Q: What does DFT-PBEsol give for Nb3ON2 [P4/mmm] (remark: doubtful: the cell and its end members may not have kept one structure)?
A: The mixing enthalpy with respect to Pm$\bar{3}$m NbO and Pm$\bar{3}$m NbN is -83.89 meV atom⁻¹.

Task: estimate the DFT-PBEsol result for neutral lithium in an interstitial position in SnSrK$_{2}$Cl$_{6}$ [R3] (30-atom cell, μ$_{i}$ = μ$_{i}$(pure element)).
Answer: formation energy E$_{f}$ -0.07 eV

Q: What does DFT-r2SCAN give for a bismuth-on-selenium substitution in Zn$_{2}$Hg$_{2}$S$_{3}$Se [Cm] (1 in every 4 substituted)?
A: The unit-cell parameter a is 15.16 Å, the unit cell dimension b is 4.027 Å, the c is 7.050 Å, the mean distance between the dopant and its 4 nearest neighbours is 2.688 Å and the relative change in volume per atom is 1.892 %.

Task: estimate the DFT-HSE06 result for a manganese-on-chromium substitution in Fe$_{2}$CrCSn [P4/mmm] (doped with 16.7% manganese).
Answer: density of electronic states g(E) within roughly 0.4 eV on either side of the Fermi level 0.268 states/eV per atom, electron spin polarization in an energy window around E$_{F}$ -4.45 %, total magnetic moment per cell 42.19 μ_B and max. atomic spin moment m$_{s}$ 3.109 μ_B

Task: estimate the DFT-r2SCAN result for Mg4ZnSn3 [P4/mmm].
Answer: unit-cell parameter a 3.268 Å, c 16.48 Å, density ρ 4.895 g/cc, nearest-neighbor distance averaged over all atoms 3.053 Å and shortest interatomic distance 2.857 Å

Task: estimate the DFT (LDA) result for Mn$_{2}$BaAs$_{2}$O [P4/mmm].
Answer: density of electronic states g(E) within roughly 0.4 eV on either side of the Fermi level 0.661 states/eV per atom and max. atomic spin moment m$_{s}$ 3.006 μ_B

Q: What does DFT-HSE06 give for a neutral copper-site vacancy in Cu$_{2}$AuLa$_{2}$ [P4/mbm] (30-atom cell, μ$_{i}$ = μ$_{i}$(pure element)) (remark: doubtful: it includes the strain energy of another functional's geometry)?
A: The formation energy E$_{f}$ is 0.18 eV.

Task: estimate the HSE12 result for the (11-20) surface of La2Y3 [R-3m] (3.6 Å film) (remark: doubtful: it includes the strain energy of another functional's geometry).
Answer: surface formation energy 0.94 J m⁻²

Q: What does DFT-r2SCAN give for a (110)-oriented BeSr$_{3}$N$_{2}$O surface [P4/mmm] (10.6 Å thick layer)?
A: The valence band maximum below the vacuum level is 2.87 eV.

Task: estimate the DFT-PBEsol result for the (11-20) surface of Mg2PbF6 [P-31m] (10.6 Å film).
Answer: calculated direct band gap 5.248 eV

Q: What does mBEEF give for a (110)-oriented RuV$_{3}$ surface [Fm$\bar{3}$m] (10.4 Å thick layer) (remark: doubtful: it includes the strain energy of another functional's geometry)?
A: The surface formation energy is 2.95 J m⁻².

Q: What does DFT-PBEsol give for a (10$\bar{1}$0)-oriented Al$_{5}$Mn surface [P6$_{3}$22] (4.1 Å thick layer)?
A: The WF is 4.34 eV.

Q: What does mBEEF give for Cd substituting for Nb in InNbO4 [P2/c] (1 in 4) (remark: doubtful: it includes the strain energy of another functional's geometry)?
A: The substitution energy is 11.78 eV.

Q: What does PET-MAD-S 1.6 (machine-learned potential) give for a (11$\bar{2}$0)-oriented Ge$_{4}$C surface [R$\bar{3}$m] (3.7 Å thick layer)?
A: The surface formation energy is 0.64 J m⁻².

Q: What does rVV10 give for a two-dimensional (2D) nanosheet of NiFeTe [P$\bar{3}$m1] (N = 2 layers)?
A: The calculated VBM–CBM gap is 0.00 eV.

Task: estimate the HISS result for neutral oxygen in an interstitial position in CuPdCa$_{2}$P$_{2}$ [P$\bar{6}$m2] (cell size N$_{atoms}$ = 24).
Answer: density of electronic states g(E) within roughly 0.4 eV on either side of the Fermi level 0.157 states/eV per atom

Task: estimate the BEEF-vdW result for a neutral Al-on-Zr antisite in Zr2Pd9Al [P4/mmm] (24-atom cell, from the pure elements) (remark: doubtful: it includes the strain energy of another functional's geometry).
Answer: formation energy E$_{f}$ 0.79 eV

Task: estimate the DFT-HSE06 result for the (001) surface of Y4RhNi [C2/c] (5.0 Å film).
Answer: WF 2.94 eV

Task: estimate the rev-vdW-DF2 result for the (010) surface of Mg2PdAu6 [C2/m] (5.9 Å film).
Answer: WF 4.91 eV

Q: What does r2SCAN+SOC give for Ta substituting for Zr in L12 ZrAl3 [Pm-3m] (1 in 8) (remark: doubtful)?
A: The substitution energy is 1.38 eV.

Q: What does HSE06+D3 give for a two-dimensional (2D) nanosheet of ScSb$_{5}$Se$_{3}$Te$_{6}$ [Cm] (N = 2 layers) (remark: doubtful)?
A: The valence band maximum below the vacuum level is 5.32 eV.

Task: estimate the HISS result for a gold-on-ruthenium substitution in Ru$_{2}$SrGeAs [I4mm] (1 in every 10 substituted).
Answer: density of electronic states g(E) within roughly 0.4 eV on either side of the Fermi level 0.236 states/eV per atom

Task: estimate the DFT-HSE06 result for the (111) surface of BaBi3 [Pm-3m] (8.8 Å film).
Answer: calculated VBM–CBM gap 0.00 eV

Task: estimate the BLYP+SOC result for a (10$\bar{1}$0)-oriented SnPtU surface [P$\bar{6}$2m] (6.3 Å thick layer).
Answer: net magnetization 0.75 μB per atom